First-principles data

Compound & System & Functional & Remark & log10(uptake rate on bare Si / uptake rate on Al2O3) at 400 °C (lower bound) & log10(uptake rate on bare Si / uptake rate on Al2O3) at 500 °C (lower bound) & log10(uptake rate on bare Si / uptake rate on Al2O3) at 600 °C (lower bound) & log₁₀ of the bare Si to Al2O3 uptake-rate ratio at 400 °C (upper limit) & log₁₀ of the bare Si to Al2O3 uptake-rate ratio at 500 °C (upper limit) & log₁₀ of the bare Si to Al2O3 uptake-rate ratio at 600 °C (upper limit) \\
\hline
clean p(2×2)-reconstructed Si(100) surface with asymmetric dimers compared with amorphous Al2O3 bearing 7.2 OH groups per nm² & initial uptake of GeH4 with no inhibitor, at 10 Pa precursor & transition-state theory on r2SCAN+rVV10 (no better than guessing on published processes) & this method missed its lab check on sticking probabilities; first steps on ideal surfaces, not a film's selectivity; one patch of a glass that a learned potential made; the limits are for a further step that takes 1 s or no time; the slab has a lower form; this approach missed its lab check on selectivity; uptake on Al2O3 is rough; uptake on bare Si may be too low & 7.4 & 6.4 & 5.2 & 11.1 & 9.8 & 8.5 \\